reaction of adsorbed C$_6$H$_6$ with adsorbed O to form adsorbed cyclic CCHCHCHCHCH and adsorbed OH on Mo(110)
functional: r2SCAN+rVV10//rev-vdW-DF2
remark: the same calculation in rev-vdW-DF2 missed its lab check
E$_{TS}$ − E$_{IS}$, with the reactants adsorbed separately as the initial state: 1.54 eV

Rh(111) surface reaction step Al(CH$_3$)$_3$Cl(s) + Rh(PF$_3$)$_2$(s) → Rh(CH$_3$)(PF$_3$)$_2$(s) + Al(CH$_3$)$_2$Cl(s), with (s) denoting an adsorbed surface species
functional: r2SCAN+rVV10//rev-vdW-DF2
remark: the same calculation in rev-vdW-DF2 missed its lab check; a pose with a barely broken bond is lower; a lower path, on which other bonds change too, may exist; only an estimate, as no saddle converged; the slab's lower magnetic state isn't used
E$_{TS}$ − E$_{IS}$, with the reactants adsorbed separately as the initial state: 0.15 eV

reaction Ru(CH2CHCH2)2(cod)* + O* → Ru(cyclo[CCH2CH2CHCHCH2CH2CH])(CH2CHCH2)2* + OH* on Ru(0001), cod: 1,5-cyclooctadiene
functional: optB88-vdW//rev-vdW-DF2
remark: the same calculation in rev-vdW-DF2 missed its lab check
E$_{TS}$ − E$_{IS}$, with the reactants adsorbed separately as the initial state: 1.46 eV

reaction Ir(acac)3* + O* → Ir(acac)2* + CH3C(O)2CHC(CH3)O* on Ir(111) precovered with 5.0 O per nm², 1.61 nm² cell, acac: acetylacetonate
functional: optB88-vdW//rev-vdW-DF2
remark: the same calculation in rev-vdW-DF2 missed its lab check on clean surfaces' barriers; the barrier may be too low, as DFT didn't follow the whole path; the path may rise further; only an estimate, as no saddle converged
E$_{TS}$ − E$_{IS}$, with the reactants adsorbed separately as the initial state: 2.55 eV